{"compound": "monoclinic In2AlAs3 (indium aluminum arsenide)", "space_group": "Cc, #9", "system": "-2% biaxial strain in the (010) plane", "method": "PET-OMAD-S (machine-learned potential)", "strain-induced change in total energy [meV/atom]": 7.134, "mean in-plane normal stress in the tension-positive convention [GPa]": -2.194}
{"compound": "zinc-blende InSb", "space_group": "F-43m", "system": "+1% uniaxial strain along [110]", "method": "DFT-PBE", "strain-induced change in total energy [meV/atom]": 0.542, "longitudinal stress in uniaxial tension (+) or compression (−) [GPa]": 0.495}
{"compound": "monoclinic intermetallic Ag5In4Sn", "space_group": "Cm, #8", "system": "+2% biaxial strain in the (010) plane, other dimensions held", "method": "DFT-PBEsol", "remark": "doubtful", "strain-induced change in total energy [meV/atom]": 7.373}
{"compound": "tetragonal Ba2ZrTiO6 (barium zirconium titanium oxide)", "space_group": "P4/mmm, #123", "system": "-1% uniaxial strain along [110]", "method": "rigid-ion Morse (force field)", "strain-induced change in total energy [meV/atom]": 1.083, "longitudinal stress in uniaxial tension (+) or compression (−) [GPa]": -2.514}
{"compound": "tetragonal CoNi3Ge2Si2", "space_group": "P4mm, #99", "system": "-0.8% uniaxial strain along [001]", "method": "SevenNet-0 (machine-learned potential)", "strain-induced change in total energy [meV/atom]": 0.697, "longitudinal stress in uniaxial tension (+) or compression (−) [GPa]": -2.279}
{"compound": "hexagonal TiMoS4 (titanium molybdenum sulfide)", "space_group": "P-6m2, #187", "system": "-0.5% uniaxial strain along [1-100]", "method": "GFN1-xTB (tight binding)", "remark": "doubtful: it relaxed to a cell whose proportions differ from the given one's by over 8%", "strain-induced change in total energy [meV/atom]": 0.148, "longitudinal stress in uniaxial tension (+) or compression (−) [GPa]": -0.606}
{"compound": "hexagonal InN", "system": "+2% biaxial strain in the (0001) plane", "method": "DFT (LDA)", "remark": "doubtful: it includes the strain energy of another functional's geometry", "strain-induced change in total energy [meV/atom]": 12.22}
{"compound": "tetragonal ZrOS", "space_group": "P4/nmm", "system": "+1% uniaxial strain along [110]", "method": "MACE-MPA-0 (machine-learned potential)", "strain-induced change in total energy [meV/atom]": 0.825, "longitudinal stress in uniaxial tension (+) or compression (−) [GPa]": 1.876}
{"compound": "tetragonal GeSi5N8", "space_group": "I-4, #82", "system": "-3% biaxial strain in the (001) plane", "method": "SevenNet-l3i5 (machine-learned potential)", "strain-induced change in total energy [meV/atom]": 19.21, "mean in-plane normal stress in the tension-positive convention [GPa]": -10.12}
{"compound": "Mo2S3Se", "system": "2D sheet, +2% biaxial strain in its plane", "method": "PET-OMat-S (machine-learned potential)", "strain-induced change in total energy [meV/atom]": 10.81, "average in-plane stress σ2D (+ tensile, − compressive) [N/m]": 2.807}
{"compound": "CuInW2O8", "space_group": "P2", "system": "+2% uniaxial strain along [001], other dimensions held", "method": "DFT-PBEsol", "strain-induced change in total energy [meV/atom]": 2.780}
{"compound": "trigonal Zn8S7Se", "space_group": "P3m1, #156", "system": "+3% uniaxial strain along [0001]", "method": "PET-OMAD-S (machine-learned potential)", "strain-induced change in total energy [meV/atom]": 6.307, "longitudinal stress in uniaxial tension (+) or compression (−) [GPa]": 3.473}
{"compound": "HfNi5", "space_group": "F-43m", "system": "-1.5% uniaxial strain along [110]", "method": "SevenNet-0 (machine-learned potential)", "strain-induced change in total energy [meV/atom]": 1.652, "longitudinal stress in uniaxial tension (+) or compression (−) [GPa]": -2.868}
{"compound": "S", "space_group": "Pm-3m", "system": "+1.5% uniaxial strain along [111]", "method": "AM05", "remark": "doubtful: the k-mesh, or the interpolation on it, may be too coarse", "strain-induced change in total energy [meV/atom]": -0.619, "longitudinal stress in uniaxial tension (+) or compression (−) [GPa]": -0.067}
{"compound": "trigonal GeSi3", "space_group": "P3m1, #156", "system": "+3% biaxial strain in the (0001) plane", "method": "DFT (LDA)", "strain-induced change in total energy [meV/atom]": 23.88, "mean in-plane normal stress in the tension-positive convention [GPa]": 5.953}
{"compound": "trigonal PbSiP2", "space_group": "P3m1, #156", "system": "-1.6% biaxial strain in the (0001) plane", "method": "PBE+D3(BJ)", "strain-induced change in total energy [meV/atom]": 5.622, "mean in-plane normal stress in the tension-positive convention [GPa]": -2.265}
{"compound": "trigonal HgZnSe2 (mercury zinc selenide)", "space_group": "P3m1, #156", "system": "+1% uniaxial strain along [0001]", "method": "DFT-PBEsol", "strain-induced change in total energy [meV/atom]": 0.617, "longitudinal stress in uniaxial tension (+) or compression (−) [GPa]": 0.805}
{"compound": "tetragonal intermetallic CePd2Ga2", "space_group": "P4/nmm, #129", "system": "+1.5% biaxial strain in the (110) plane", "method": "PET-OMat-S (machine-learned potential)", "strain-induced change in total energy [meV/atom]": 0.710, "mean in-plane normal stress in the tension-positive convention [GPa]": 0.474}
{"compound": "Mo4S7Se", "space_group": "Pm", "system": "+1.5% uniaxial strain along [010]", "method": "PBE+D3(BJ)", "strain-induced change in total energy [meV/atom]": 2.357, "longitudinal stress in uniaxial tension (+) or compression (−) [GPa]": 2.980}
{"compound": "trigonal Sn5SiGe6", "space_group": "P31m, #157", "system": "+3% shear strain between [1-100] and [11-20]", "method": "DFT (r2SCAN)", "strain-induced change in total energy [meV/atom]": 2.900, "shear stress [GPa]": 1.190}
{"compound": "TiSSe", "system": "2D sheet, -1.2% uniaxial strain in its plane, at right angles to a shortest lattice vector", "method": "GFN1-xTB (tight binding)", "strain-induced change in total energy [meV/atom]": 0.695, "2D uniaxial stress σ (positive in tension) [N/m]": -0.464}
{"compound": "orthorhombic Sc2HfO5 (scandium hafnium oxide)", "space_group": "Cmc21, #36", "system": "-1.2% uniaxial strain along [100]", "method": "MACE-MPA-0 (machine-learned potential)", "strain-induced change in total energy [meV/atom]": 1.107, "longitudinal stress in uniaxial tension (+) or compression (−) [GPa]": -2.135}
{"compound": "trigonal BeZnSeTe", "space_group": "P3m1, #156", "system": "-0.75% biaxial strain in the (0001) plane", "method": "PBE+D3(BJ)", "strain-induced change in total energy [meV/atom]": 1.318, "mean in-plane normal stress in the tension-positive convention [GPa]": -1.085}
{"compound": "B1 SiC", "system": "+2.4% uniaxial strain along [111]", "method": "PET-OMat-S (machine-learned potential)", "strain-induced change in total energy [meV/atom]": 11.19, "longitudinal stress in uniaxial tension (+) or compression (−) [GPa]": 16.79}
{"compound": "monoclinic Sn3Ge3N8", "space_group": "Pm, #6", "system": "-3% biaxial strain in the (001) plane", "method": "DFT-PBEsol", "strain-induced change in total energy [meV/atom]": 17.54, "mean in-plane normal stress in the tension-positive convention [GPa]": -6.782}
{"compound": "trigonal MgCdZnO3 (magnesium cadmium zinc oxide)", "space_group": "P3m1, #156", "system": "-1% biaxial strain in the (11-20) plane", "method": "DFT (LDA)", "strain-induced change in total energy [meV/atom]": 1.970, "mean in-plane normal stress in the tension-positive convention [GPa]": -3.015}
{"compound": "rhombohedral InGaScAlO6", "space_group": "R3, #146", "system": "+1% uniaxial strain along [0001]", "method": "CHGNet 0.3.0 (machine-learned potential)", "strain-induced change in total energy [meV/atom]": 0.508, "longitudinal stress in uniaxial tension (+) or compression (−) [GPa]": 1.532}
{"compound": "rhombohedral Zr4C3N", "space_group": "R-3m, #166", "system": "+1.6% biaxial strain in the (10-10) plane, other dimensions held", "method": "MACE-MPA-0 (machine-learned potential)", "strain-induced change in total energy [meV/atom]": 12.84, "mean in-plane normal stress in the tension-positive convention [GPa]": 9.385}
{"compound": "monoclinic ZrSi2N4", "space_group": "Pm, #6", "system": "-1% uniaxial strain along [100]", "method": "GFN1-xTB (tight binding)", "strain-induced change in total energy [meV/atom]": 0.258, "longitudinal stress in uniaxial tension (+) or compression (−) [GPa]": -0.705}
{"compound": "rhombohedral KNbO3", "system": "-1% uniaxial strain along [0001]", "method": "DFT-PBE", "strain-induced change in total energy [meV/atom]": 0.885, "longitudinal stress in uniaxial tension (+) or compression (−) [GPa]": -1.867}
{"compound": "h-BN", "space_group": "P63/mmc", "system": "+3.38% shear strain between [11-20] and [1-100]", "method": "GFN1-xTB (tight binding)", "strain-induced change in total energy [meV/atom]": 9.882, "shear stress [GPa]": 10.20}
{"compound": "Cd2TiSnO6", "space_group": "R3", "system": "+1% biaxial strain in the (0001) plane", "method": "DFT-PBEsol", "strain-induced change in total energy [meV/atom]": 2.122, "mean in-plane normal stress in the tension-positive convention [GPa]": 3.034}